Computed values

r2SCAN gives the (10$\bar{2}$) surface plane of SrZnV$_{2}$O$_{7}$ (P2$_{1}$/c, monoclinic) (O termination above O and O, from the bulk band edges) an ionization potential (IP) of 7.72 eV.

HSE06 gives Ga on Zr's site next to Ge on Zr's site in monoclinic ZrO2 (P21/c) (remark: the host may rearrange around Ga_Zr–Ge_Zr(+1)) a binding energy E$_{b}$ for Ga$_\text{Zr}^{×}$ + Ge$_\text{Zr}^{•}$ → (Ga$_\text{Zr}$–Ge$_\text{Zr}$)$^{•}$ (positive = bound) of 0.55 eV.

r2SCAN+U predicts that the (001) surface plane of Ba$_{2}$FeO$_{4}$ (P2$_{1}$/c, monoclinic) (Ba termination above O) has an energy separation of unfilled surface states below the conduction-band bottom of 0.12 eV and an azimuthally averaged tensile surface stress of 0.6 N/m.

r2SCAN with HSE06 band edges gives a hydrogen interstitial (H$_\text{i}$) in SrCuScSe$_{2}$S (Cmcm, orthorhombic) (in the growth that favours it most) a defect formation energy E^f for a mid-gap Fermi level of 2.06 eV.

HSE06 predicts that the (001) surface of BaSi2O4(OH)2·2H2O (P21/c) (ending in H (out of O3H) over O (out of SiOH), H, SiH (out of SiOH), H, 3 O (out of O3H) and BaO, from the bulk band edges) has an electron affinity χ of 1.02 eV.

r2SCAN with HSE06 band edges predicts that chlorine on the oxygen site (Cl$_\text{O}$) in cristobalite-type boron arsenate (in the growth that favours it most) has a formation energy in the +1 charge state with the Fermi level at the valence band maximum of -0.82 eV, a formation energy in the 0 charge state with the Fermi level at the valence band maximum of 3.64 eV and a formation energy in the -1 charge state with the Fermi level at the valence band maximum of 7.66 eV.

HSE06 predicts that the (001) surface of LiLa2OsO6 (P21/c) (ending in half a plane of La2O2 over 2 O, LiOs, 2 O, La2O2 and 2 O, from the bulk band edges) has an ionization potential (IP) of 3.88 eV.

HSE06 predicts that lanthanum on the mercury site (La$_\text{Hg}$) in ordered Mg$_{0.25}$Hg$_{0.75}$Se (P$\bar{4}$3m, cubic) has a (0/+) donor level above the valence band of 0.77 eV and a (0/+) donor level below the conduction band of 0.00 eV.

r2SCAN gives a dilute Mo solute in Ca$_{2}$Zn$_{15}$Ga$_{2}$ (R$\bar{3}$m, rhombohedral) (remark: it replaces Ga) a ΔH$_{sol}$ at saturation of 1.25 eV and a solute misfit volume of 0.8 Å³ per solute atom.

r2SCAN gives the (20$\bar{1}$) surface plane of Sr$_{9}$Cu$_{2}$Zn$_{4}$O$_{14}$ (C2/m, monoclinic) (O termination above O and Sr) an outward relaxation of surface O atoms relative to the slab center of -0.41 Å.

r2SCAN with HSE06 band edges predicts that cobalt on the zinc site (Co$_\text{Zn}$) in barium zinc niobate (Ba$_{3}$ZnNb$_{2}$O$_{9}$) (P$\bar{3}$m1, trigonal) (remark: further charges may be stable) has a photoluminescence linewidth at 300 K for recombination of a conduction-band electron with the defect in charge state +1 of 0.61 eV.

r2SCAN+rVV10 gives the (0001) surface plane of Bi$_{2}$AsTe (R$\bar{3}$m, rhombohedral) (half a layer of Te termination above Bi) a WF of 4.49 eV.

r2SCAN predicts that a dilute Zr solute in Sr$_{2}$CuMnO$_{3}$S (P4/nmm, tetragonal) (remark: it replaces Mn) has a ΔH$_{sol}$ at saturation of 0.68 eV and a solute misfit volume of 16.0 Å³ per solute atom.

r2SCAN+U predicts that the (101) surface plane of olivine ferric phosphate (2 O termination above O, from the bulk band edges) has an electron affinity χ of 5.66 eV.

r2SCAN+rVV10 with HSE06 band edges gives rock-salt lead(II) telluride a p-type pinning energy E$_{pin}$(p) − E$_{VBM}$ of -0.34 eV and an n-type pinning energy below the conduction band minimum of 0.04 eV.

r2SCAN+rVV10 predicts that Ag$_{3}$PuBr$_{8}$ (R$\bar{3}$m, rhombohedral) has a plutonium site moment of 4.11 μB.

r2SCAN+rVV10 with HSE06 band edges gives Ga vacancy in AgGaP2Se6 (P-31c) (in the growth that favours it most) (remark: further charges may be stable) a defect formation energy E^f for a mid-gap Fermi level of 0.85 eV.

r2SCAN+rVV10 gives a random alloy of Cu2CdGeTe3.6Se0.4 (I-42m) an average first-neighbour Cu–Te interatomic distance of 2.56 Å, an average first-neighbour Cu–Se interatomic distance of 2.42 Å, an average first-neighbour Cd–Te interatomic distance of 2.82 Å, an average first-neighbour Cd–Se interatomic distance of 2.68 Å, an average first-neighbour Ge–Te interatomic distance of 2.62 Å and an average first-neighbour Ge–Se interatomic distance of 2.45 Å.

HSE06 predicts that a silicon–germanium defect pair (Si$_\text{Ga}$–Ge$_\text{Ga}$) in gallium(III) nitride (GaN) (remark: shallow levels aren't counted) has a sole stable charge state q of 2 e.

r2SCAN+rVV10 gives PbHI$_{3}$ (P$\bar{1}$, triclinic) a cell volume per atom of 37.6 Å³/atom.

r2SCAN+U gives the (311) surface plane of Ni$_{4}$TiGeO$_{8}$ (F$\bar{4}$3m, cubic) (half a layer of Ni termination above 4 O and Ge and, on the other side, half a layer of Ni termination above 4 O and Ti) a mean specific surface energy of 1.79 J m⁻², an offset of occupied surface levels above the VB edge of 1.01 eV, an energy separation of unfilled surface states below the conduction-band bottom of 0.83 eV and an average tensile surface stress (τ$_{11}$ + τ$_{22}$)/2 of 0.7 N/m.

r2SCAN+rVV10 predicts that diindium tritelluride (In$_{2}$Te$_{3}$) (P$\bar{3}$m1, trigonal) has a theoretical band gap of the monolayer of 0.00 eV.

r2SCAN gives the (0001) surface of PuRu3B2 (P6/mmm) (ending in half a plane of PuB2 over 3 Ru) an azimuthally averaged tensile surface stress of 1.7 N/m.

r2SCAN with HSE06 band edges gives erbium on the lithium site (Er$_\text{Li}$) in lithium orthoniobate (Li$_{3}$NbO$_{4}$) (I$\bar{4}$3m, cubic) (remark: further charges may be stable) a number of unpaired spins in the +2 charge state (4f electrons not counted) of 0.00, a number of unpaired spins in the +1 charge state (4f electrons not counted) of 1 and a number of unpaired spins in the 0 charge state (4f electrons not counted) of 0.00.

HSE06 gives a random alloy of Mo(S$_{1-x}$Te$_{x}$)$_{2}$ (x = 0.3665) (P6$_{3}$/mmc, hexagonal) a theoretical band gap including spin-orbit coupling of 1.36 eV, a theoretical E$_{g}$ (direct) of 1.79 eV and a theoretical bandgap bowing coefficient b of 0.11 eV.

r2SCAN+rVV10 with HSE06 band edges gives As on S's site in CsDyS4 (P4/nbm) (remark: 4f levels left out) a (−/0) acceptor level above the valence band of 0.61 eV and a (−/0) acceptor level below the conduction band of 1.39 eV.

HSE06 predicts that the (110) surface plane of ordered Mg$_{0.5}$Cd$_{0.5}$GeP$_{2}$ (I$\bar{4}$, tetragonal) (P termination above MgGe, from the bulk band edges) has an ionization potential (IP) of 5.64 eV.

r2SCAN predicts that the (10$\bar{1}$0) surface plane of rhombohedral dichromium triselenide (R$\bar{3}$, rhombohedral) (Cr$_{2}$Se$_{3}$ termination above Cr$_{2}$Se$_{3}$) has an azimuthally averaged tensile surface stress of 0.1 N/m.

r2SCAN predicts that the (001) surface of La2Au4Zn3Al (P-4m2) (ending in half a plane of Au over Zn) has an outward relaxation of surface Au atoms relative to the slab center of -0.38 Å.

r2SCAN gives a dilute Si solute in Ni$_{3}$Sn$_{4}$ (C2/m, monoclinic) (remark: it replaces Sn; with a chemical potential of 0.0 eV for the replaced atom) an E$_{sol}$ relative to the pure solute element of 0.17 eV.

r2SCAN predicts that the (001) surface plane of Mn$_{3}$Co (I4/mmm, tetragonal) (2 Mn termination above Mn) has a WF of 3.81 eV.

r2SCAN gives the (0001) surface plane of EuGe2-type calcium disilicide (Si termination above Si and, on the other side, Ca termination above Si) a mean specific surface energy of 1.23 J m⁻² and an average tensile surface stress (τ$_{11}$ + τ$_{22}$)/2 of -0.2 N/m.